First-principles data

Mn7Ge3 [I4/mmm] | r2SCAN+rVV10 | site magnetic moment (max.) 3.77 μB | saturation magnetization 0.00 T | magnitude of the spin polarization at the Fermi level 0.00 % | energy change from FM to the most stable non-FM ordering -68.1 meV per magnetic atom
Cu3O4 [I41/a] | DFT (r2SCAN) | incompressibility 142 GPa
Ag₃Cl₆Ru [P6₃/m, #176] | r2SCAN+rVV10 | total magnetic moment per atom 0.1 μB per atom
TaMoMn3Si [P63mc] | DFT (r2SCAN) | mean atomic volume 13 Å³/atom
Ga₃Ge₂ [P2₁/m, #11] | DFT (r2SCAN) | ρ_calc 5.54 g cm⁻³ | ΔE vs. competing phases 63 meV per atom | cohesive energy 3.19 eV/atom | density of states at the Fermi level 0.11 per eV per atom
Bi₂CoO₆Sn [P2₁/c, #14] | HSE06+D3 | mean atomic volume 13 Å³/atom
F₇LaNb [P2₁/c, #14] | HSE06+D3 | enthalpy of formation -3.6 eV/atom
GaLi₂MnN₄ [I-4, #82] | r2SCANh | theoretical Eg 0.8 eV
AlBiO₃ [Pbam, #55] | optB86b-vdW | mean atomic volume 11 Å³/atom
DyNiO₄Pt [P-1, #2] | r2SCAN+U | mean atomic volume 11 Å³/atom
GaMg₂N₄W [P-1, #2], nonmagnetic calculation | DFT (r2SCAN) | enthalpy of formation -0.7 eV/atom
IPb₂Sb [R-3m, #166] | r2SCAN+rVV10 | total magnetic moment per atom 0.0 μB per atom